1. zincblende Ge₀.₅Si₀.₅ (F4̄3m, cubic), interstitial Ni atom, modeled as ordered, uncharged defects at 1E20/cm³: r2SCAN + T-matrix and Boltzmann transport (remark: this method missed its lab check; the real, disordered material conducts heat much less well; rough, as an atom is too loosely held to be harmonic) relative lowering of the 300 K lattice thermal conductivity 57 %, increase in thermal resistivity at 300 K 11 m K/kW
2. amorphous SiO₂ with a surface OH density of 4.1 nm⁻², band of the umbrella of CH3 bonded to N (mixed with the antisymmetric deformation of CH3 bonded to N; 4 modes per cell) at the reacting site before the step O-H* + O-Hf(C5H5)(NMe2)2* → (O)2Hf(C5H5)(NMe2)* + HNMe2 (earlier: HfCp(NMe2)3 binds at O-H and loses NMe2 as HNMe2), supercell cross-section 1.5 nm²: rev-vdW-DF2 (remark: not checked against measurements; one small patch, and a learned potential made the glass) per-cell infrared absorption intensity for light polarized normal to the surface 2.1 km/mol
3. single Sc adatom on a free-standing h-BN monolayer containing a divacancy: rev-vdW-DF2 on r2SCAN+rVV10 geometries (remark: not checked against measurements; leaving the opening costs more) activation energy for penetration of the sheet from the site where it lands 0.99 eV
4. gas-phase dissociation FeCpH(CO) → FeH(CO) + Cp: ωB97M-V//ωB97X-D3(BJ) (remark: not checked against measurements) bond strength (BDE, 0 K) 3.13 eV
5. Y-doped m-HfO₂ (P21/c), 12.5 cat% Y, with 3.12% compensating O vacancies, fully relaxed Hf₂₈Y₄O₆₂ supercell, one special quasi-random structure: r2SCAN+rVV10 (remark: not checked against measurements) mean electronic dielectric constant 4.45
6. pentatungsten trisilicide (W₅Si₃) (I4/mcm, tetragonal), site-exchange disorder, long-range order parameter S = 0.76, with 1 fully ordered and 0 fully disordered: DFT-PBEsol root-mean-square displacement of atoms from their ideal lattice positions 0.19 Å, largest principal strain against the perfect crystal at equal volume (in any cell, uncertain by up to 2 points) 1.1 %
7. β-gallium sesquioxide (C2/m, monoclinic), interstitial N atom, charge 0, spin 1/2, about C1 symmetry, nucleus: Ga with 6 O at 1.90 to 2.07 Å, 2.72 Å from the atom with the most spin: DFT-HSE06 (remark: the isotropic part lacks core polarization) isotropic hf interaction constant a of ⁶⁹Ga 124 MHz, ⁶⁹Ga anisotropic hyperfine parameter b (A∥ = a + 2b) 7.27 MHz
8. polar orthorhombic zirconium(IV) oxide, substitutional Mo impurity at the Zr site: DD-RSH-CAM (remark: the carriers may be the host's own; a charge may not be stable; a further charge may be stable) minimum stable charge state -4 e
9. β-Si₃N₄(0001) surface terminated with 6.0 OH nm⁻² and 6.0 NH nm⁻², reaction O-H* + Mo(NtBu)2(NMe2)2 → O-Mo(NtBu)(NHtBu)(NMe2)2* (Mo(NtBu)2(NMe2)2 = bis(tert-butylimido)bis(dimethylamido)molybdenum), simulation cell cross-section 1.50 nm²: rev-vdW-DF2//r2SCAN+rVV10 (remark: not checked against measurements; the slab has a lower form) reaction energy before product desorption, relative to the separated reactants -1.00 eV
10. gas-phase EI fragmentation pathway SiH(NCO) + e⁻ → Si(NCO) + H⁺ + 2e⁻: PBE0-D3(BJ)//ωB97X-D3(BJ) (remark: not checked against measurements) thermodynamic energy threshold E_thr at 0 K 16.57 eV
11. fivefold-coordinated site on the α-AlF₃ (011̄2) surface, ligand transfer F* + SnCl4 → Cl* + SnFCl3, which hands Cl to a top Al atom (originally bonded to 5 F), 1.92 nm^2 surface supercell: r2SCAN+rVV10 (remark: this method missed its lab check on barriers; no saddle was found; the ligand ends on another atom) Ea from the adsorbed state 2.17 eV
12. zincblende indium monoarsenide, substitutional Te impurity at the As site: r2SCAN+rVV10 with HSE06 band edges + a hydrogenic model with r2SCAN's band mass (remark: spin-orbit coupling matters here, and is left out; this method missed its lab check) (+/0) thermodynamic transition level above the valence band edge 0.42 eV, (+/0) thermodynamic transition level below the conduction band edge 0.00 eV
13. a free-standing (-111) film of 6 cation layers cut from monoclinic (P21/c) ZrO2, bare, doped with 1 Si for Zr per 44 Å² cell, dopants in the second cation layer: one-shot HSE06 on r2SCAN+rVV10 orbitals and geometries (remark: not checked against measurements) solution energy with α-cristobalite consumed and monoclinic ZrO₂ released 2.096 eV per Si
14. aqueous equilibrium [CeF4(H2O)4]⁻ ⇌ [CeF4(OH)(H2O)]²⁻ + 2 H2O + H⁺: PBE0-D3(BJ)/SMD//B3LYP-D4 with 12 explicit outer waters (remark: the same calculation in ωB97M-V/SMD missed its lab check; the method's mean absolute error on like measurements is 2.2 log units) pK_a at 25 °C 8.0
15. a-InGaZnO₄ (cooling rate 270 K/ps), H atom (neighbours Ga at 1.59 Å (which has 3 O), Zn at 2.13 Å (4 O), In at 2.21 Å (5 O); nearest O at 2.62 and 2.69 Å) at an O vacancy holding one H (charge -1; as H on metal; the missing O was bonded to 2 In, 1 Ga and 1 Zn; nearest metals Ga at 1.8 Å, Zn at 1.9 Å, In at 2.3 Å, In at 3.5 Å and In at 3.6 Å): HSE06 on r2SCAN geometries (remark: such values missed their lab check, which had only other elements; a learned potential made the glass; metals trap two of the electrons, and in HSE06 such forms are almost never as stable as charge +1; includes a lasting rearrangement of the glass) nuclear quadrupole coupling constant C_Q of ²H 0.070 MHz, EFG tensor asymmetry 0.25
16. clean AlN(11-20), neutral Si atom on Al's site, 1.07 nm² cell: HSE06-D3(BJ)//r2SCAN+rVV10 (remark: its k-points omit Γ, so the gap may be too wide; the reference has a trapped carrier, so it depends on that one's depth) theoretical gap of the thin slab with its surface states (with Si in the third atomic layer) 1.42 eV, highest occupied level of the slab (with Si in the third atomic layer, relative to vacuum) -3.61 eV, lowest unoccupied level of the slab (with Si in the third atomic layer, relative to vacuum) -2.19 eV, theoretical gap of the thin slab with its surface states (with Si in the fifth atomic layer) 1.13 eV, highest occupied level of the slab (with Si in the fifth atomic layer, relative to vacuum) -3.38 eV, lowest unoccupied level of the slab (with Si in the fifth atomic layer, relative to vacuum) -2.25 eV
17. clean Rh(111), Si atom (bonded to 3 N, and to 2 Rh of the surface) of intact adsorbed SiH(NMe2)3, adsorbed at a surface density of 1.01 × 10¹⁴ per cm²: PBEsol ΔSCF on r2SCAN+rVV10 geometries (remark: not checked against measurements; partly dissociated, with a bond stretched by over 18%; at best metastable, as a reacted form is lower) core-level Si 2p3/2 binding-energy shift (relative to Si bonded to H and 3 N in gaseous SiH(NMe2)3, after adding the adsorbate-free surface's work function) -0.45 eV
18. gas-phase dissociative electron attachment e⁻ + CuCp(C2H4) → CuCp⁻ + C2H4: PBE0-D3(BJ)//ωB97X-D3(BJ) (remark: not checked against measurements; a structure keeps a stray imaginary mode) thermodynamic energy threshold E_thr at 0 K 0.96 eV
19. [SbCl(OH)₂] in water, trigonal pyramidal, spin multiplicity 1: ωB97M-V/SMD//B3LYP-D4 with no outer waters energy of the highest occupied molecular orbital -10.356 eV, LUMO level (possibly a diffuse orbital) 0.586 eV, implicit solvation energy -78.2 kJ mol⁻¹, total dipole μ_tot 3.06 D
20. 4H hexagonal metallic silver, cell and coordinates from the r²SCAN meta-GGA: r2SCAN with spin–orbit coupling ρλ along the a axis at constant λ 8.49 ×10⁻¹⁶ Ω m², product of bulk resistivity and electron mean free path for current along c, with constant mean free path 8.85 ×10⁻¹⁶ Ω m², resistivity-mean free path product ρλ in the constant-λ approximation (from the orientationally averaged conductivity) 8.61 ×10⁻¹⁶ Ω m²
21. gaseous ZrCpF, name: (cyclopentadienyl)fluorozirconium: ωB97M-V without VV10//ωB97X-D3(BJ) (remark: not checked against measurements) rotationally averaged electronic polarisability in the static limit 16.5 Å3
22. clean Mo(110), MoCl5 adsorbed on a full inhibitor layer of butanal (bound by butanal → C4H7O* + ½ H2; 5.9 per nm²), surface cell area 1.54 nm², p = 10 Pa: transition-state theory on rev-vdW-DF2//r2SCAN+rVV10 (remark: not checked against measurements; each molecule is taken to wait as the bound ion; it binds more strongly between the inhibitors; the adsorbed precursor is ionized, so this holds only at about one per cell; with estimated vibrations) log10 of the fractional coverage of physisorbed or chemisorbed intact molecules in equilibrium with the gas at 400 °C, not counting reactions -3.9
23. bare TiN(100), reaction MoO2Br2 → MoO2Br* + Br* at a full inhibitor layer of butanethiol (bound by BuSH → C4H9S* + ½ H2; 5.6 per nm²), 1.78 nm² cell: r2SCAN+rVV10 (remark: not checked against measurements; other bonds change too; the inhibitors move aside, over an unknown barrier; the reference layer relaxed to a lower form) reaction energy before product desorption, relative to the separated reactants -1.38 eV
24. c-elemental silicon, Au on a lattice site, charge 0, spin 1/2, about C1 symmetry, nucleus: Si with 4 Si at 2.35 to 2.36 Å, 3.81 Å from the atom with the most spin: DFT-HSE06 (remark: not the lowest state that a search found; the ground state is unsure; the isotropic part lacks core polarization) isotropic HFCC of ²⁹Si -20.1 MHz, silicon-29 dipolar hyperfine coupling constant (A∥ − A_iso)/2 -4.61 MHz